Calculated properties

crystal; space group; system; theory; remark; result; measured
fcc Sn(1 1 1); -; 11.2 Å thick film; DFT-PBEsol; -; WF 4.21 eV; Sn (phase not stated): work function 4.42 eV (polycrystal, not well substantiated, contact potential difference)
InSb3Se4TeS; -; sheet; PET-OMAD-S (machine-learned potential); -; mixing energy relative to isostructural InSb3Se4Te2 and InSb3Se4S2 sheets 22.83 meV/atom; -
MoO2; -; (100) film, approximately 9 Å thick, with S on the outermost O sites; DFT-PBEsol; doubtful; "electronic density of states near the Fermi level (within about 0.2 eV) 0.418 states/eV per atom; electron spin polarization in an energy window around E_F -1.28 %; largest single-site spin moment (m_max) 1.607 Bohr magnetons"; -
orthorhombic PdAuSn8; No. 21; -; PET-OMAD-S (machine-learned potential); -; mean atomic volume 24.1 Å³/atom; -